First-principles data

cubic Laves phase GdNi₂
functional: DFT-PBEsol
magnetic moment per atom: 0.00 μB per atom
observed: saturation moment per atom = 2.37 μB (cubic, low temperature, magnetization)

PbSnSeS (Pmm2), +3% biaxial strain in the (100) plane
functional: DFT-r2SCAN
remark: without LO-TO splitting
highest-frequency Γ mode without LO–TO splitting: 217 1/cm

Ti₃N₂ (titanium nitride) (R3̄c, No. 167), on the lattice of Zr3N2
functional: DFT-r2SCAN
average nearest-neighbor distance ⟨dNN⟩: 2.269 Å
⟨dNN⟩ (Ti site, 4-fold coordination): 2.276 Å

NiAs-type ScTe (P63/mmc), -2% uniaxial strain along [1-100]
functional: DFT-HSE06
calculated energy band gap: 0.00 eV

Ti2AlN (P63/mmc), +1% uniaxial strain along [1-100]
functional: DFT (LDA)
DOS near EF (about ±0.2 eV): 0.448 states/eV per atom
strain energy per atom: 1.142 meV/atom
uniaxial stress σ (positive in tension): 2.980 GPa

Hf₄RuAlC₂ (hafnium ruthenium aluminum carbide) (P6̄m2, No. 187)
functional: DFT-PBEsol
frequency of the lowest Γ-point optical mode (negative values denote imaginary frequencies): 47.90 1/cm
ρab (phonon-limited, 300 K): 55.14 μΩ cm
phonon-limited resistivity along the c axis at 300 K: 96.47 μΩ cm
electron-phonon coupling constant λ: 0.662
300 K electron mean free path: 3.272 nm

AuBiW2O8 (I-4)
functional: DFT-PBEsol
calculated direct gap Eg,dir: 1.607 eV

intermetallic Mg₄IrCu (I422, No. 97), at 7.5 GPa
functional: PET-OMAD-S (machine-learned potential)
average volume per atom: 16.3 Å³/atom